DFT results

According to revTPSS, CeRhAs in Pnma has an elastic stiffness coefficient c33 of 231 GPa, an elastic stiffness coefficient c44 of 56.9 GPa and an elastic stiffness coefficient c66 of 50.4 GPa.